a single F atom inserted into amorphous Ti35Si22N43 (not ZPE-corrected, mean across cells) was studied in RPBE on rescaled r2SCAN geometries (remark: not checked against measurements; for H in metallic glasses such barriers are mostly above the measured ones; a learned potential made the glass), where its activation energy of permeation (per atom, from F2 gas) equals -1.36 eV. Within CCSD(T)//ωB97X-D3(BJ), the removal of one fluorine atom from an isolated WF2(NH2) molecule to leave WF(NH2) (remark: not checked against measurements; a ground state's spin is unsure) is found to have a bond dissociation energy at 0 K of 5.74 eV. gaseous NiO (name: nickel monoxide) was studied in binary-encounter-Bethe (BEB) theory on Hartree-Fock orbitals with an ωB97M-V threshold (remark: not checked against measurements; its ionization threshold is unsure; Hartree-Fock's electronic state may differ from DFT's), where its peak total electron-impact ionization cross section equals 4.13 Å² and its electron energy at the peak of the ionization cross section equals 100 eV. Within transition-state theory on r2SCAN+rVV10, the reaction PhSH → S* + C6H5* + H* (in which further bonds part too; PhSH = benzenethiol) on bare Mo(110) (1.12 nm² cell, gas at 10 Pa) (remark: this method missed its lab check on sticking probabilities; other bonds change too; with estimated vibrations) is found to have a log10 of the net rate per site in s⁻¹, ignoring competing reactions (150 °C) of 4.4, a log10 of the net rate per site in s⁻¹, ignoring competing reactions (250 °C) of 4.3, a log10 of the net rate per site in s⁻¹, ignoring competing reactions (350 °C) of 4.3 and a log10 of the net rate per site in s⁻¹, ignoring competing reactions (450 °C) of 4.3. Within transition-state theory on r2SCAN+rVV10, 3-hexyne adsorbed on non-crystalline SiO2 with 4.1 surface OH groups per square nanometer (slab cell with a surface area of 1.45 nm²) (remark: not checked against measurements; one patch of a glass that a learned potential made; the slab has a lower form) is found to have a Arrhenius activation energy of molecular desorption (250 °C) of 0.76 eV, a log10 of the prefactor of molecular desorption in s⁻¹ (250 °C) of 16.4, a log10 of the rate constant of molecular desorption in s⁻¹ (150 °C) of 7.3, a log10 of the rate constant of molecular desorption in s⁻¹ (250 °C) of 9.1, a log10 of the rate constant of molecular desorption in s⁻¹ (350 °C) of 10.2 and a log10 of the rate constant of molecular desorption in s⁻¹ (450 °C) of 11.1. Within r2SCAN+rVV10, the reaction Al-O + H2O → Al-OH + H-O of one molecule with one Al-O bond in amorphous-phase Al2O3 (attack on the Al of one AlO5 unit, at a 1.83 Å bond selected for a low-lying TS and product, leaving O shared by 3 Al at 118° and 148° to that bond) (remark: barely checked against measurements; a learned potential made the glass; other bonds change too; probably about 0.2 eV too low, to judge by coupled cluster on molecules; the search is unsure in glasses with a metal; includes a lasting rearrangement of the glass) is found to have a transition-state energy (relative to the free gas and the empty glass) of -0.94 eV. Within r2SCAN on r2SCAN+rVV10 geometries, intact adsorbed Ta(NMe2)5 on clean Si(100)-p(2×2) surface with asymmetric dimers (θ = 0.85 nm⁻²) (remark: partly dissociated, with a bond stretched by over 18%; at best metastable, as a reacted form is lower) is found to have a shift of the vacuum level by the adsorbate (relative to the adsorbate-free surface) of -2.90 eV. Within LAK with a full core hole on r2SCAN geometries, a hydroxyl's O at interstitial H (charge +1) in amorphous In-Ga-Zn oxide (In:Ga:Zn = 1:1:4) (remark: such values missed their lab check; a learned potential made the glass; some sites include a lasting rearrangement of the glass) is found to have a scatter (1σ) of the shift of the centroid of the O K-edge absorption (over 15 sites) of 0.26 eV, a shift of the centroid of the O K-edge absorption (relative to the same atom without the defect, mean over the 3 sites where it's bonded to 1 Ga and 2 Zn) of 1.05 eV, a shift of the centroid of the O K-edge absorption (relative to the same atom without the defect, mean over the 4 sites where it's bonded to 1 In and 2 Zn) of 1.14 eV and a shift of the centroid of the O K-edge absorption (relative to the same atom without the defect, mean over the 3 sites where it's bonded to 3 Zn) of 0.81 eV. Within CCSD(T)//ωB97X-D3(BJ), the gas-phase DEA reaction GaCl2I + e⁻ → GaCl2⁻ + I (remark: not checked against measurements) is found to have a thermochemical threshold energy at 0 K of -0.19 eV. Within RPBE//rev-vdW-DF2, Pd3B in Pnma (remark: not checked against measurements; counts from a falsely ferromagnetic state of an element) is found to have a harmonic enthalpy of formation at 298 K of -0.270 eV/atom. A surface O atom (bonded to 2 Ti and 4 Sr; 2.0 Å below the surface's top heavy atom; one of 16 alike) of bare tetragonal SrTiO3(001), SrO-ended was studied in HSE06 ΔSCF on r2SCAN+rVV10 geometries (remark: its lab check passed, but had no case like this; the real surface's full reconstruction is left out), where its core-level O 1s binding energy (from the vacuum level, calibrated to one measured line) equals 532.14 eV and its core-level O 1s binding-energy shift (relative to the substrate's own line) equals 0.73 eV. The vacancy–O complex (V_Ge–O_i) in Ge (at the measured lattice, charge -1, spin 1/2, about Cs symmetry, nucleus: O with 2 Ge at 1.84 Å, part of the defect, 2.89 Å from the atom with the most spin) was studied in PBEsol on HSE06 geometries (remark: probably depends on the cell's size; sensitive to the k-mesh), where its quadrupole coupling eQVzz/h of ¹⁷O equals -8.39 MHz and its net spin on the atom (in its Voronoi cell) equals 0.022 electrons. Within HSE06 + one-dimensional multiphonon theory, Cu on Si's site in 4H-SiC in P63mc (on the hexagonal site of Si, net spin 2 μB at charge -1 and 1 μB at charge -2) (remark: from an extrapolated curve; other routes probably dominate; such values missed their lab check badly, and real capture can be far faster) is found to have a direct multiphonon capture cross-section at 150 K (hole capture at charge -2) of 2.3e-23 cm², a direct multiphonon capture cross-section at 450 K (hole capture at charge -2) of 8.2e-23 cm², a direct multiphonon capture coefficient at 300 K (hole capture at charge -2) of 2.7e-16 cm³/s and an activation energy of the capture cross-section near 300 K (hole capture at charge -2) of 0.04 eV. gaseous Mo(CO)4(NMe3) (name: tetracarbonyl(trimethylamine)molybdenum) was studied in ωB97M-V//ωB97X-D3(BJ), where its C 2p share of the extra electron's orbital in the relaxed anion equals 41 %, its Mo 4d share of the extra electron's orbital in the relaxed anion equals 24 %, its O 2p share of the extra electron's orbital in the relaxed anion equals 16 %, its Mo 5s share of the extra electron's orbital in the relaxed anion equals 5 %, its C 2s share of the extra electron's orbital in the relaxed anion equals 5 % and its share of the extra electron's orbital in the relaxed anion that lies outside the free atoms' occupied shells equals 9 %. Within HSE06, wurtzite-structure ZnO with 4.17% cation-site occupancy by hafnium and 4.17% charge-compensating metal-site vacancies (cell and ions relaxed to zero stress, one Zn44Hf2O48 SQS cell, single ferroelectric domain) (remark: not checked against measurements) is found to have an elastic constant C11 of 188 GPa, an elastic constant C12 of 106 GPa, an elastic constant C13 of 90 GPa, an elastic constant C33 of 146 GPa and an elastic constant C44 of 40 GPa. SiH2Cl2 on clean GaN(10-10) (coverage 1.01 per nm², reacted: split into SiH2Cl (on Ga and N) and Cl (on Ga), 1 Si-Cl bond opened) was studied in RPBE-D3//r2SCAN+rVV10 (remark: not checked against measurements; other products may be lower), where its reactive adsorption energy from the gas (negative if exothermic) equals -2.88 eV.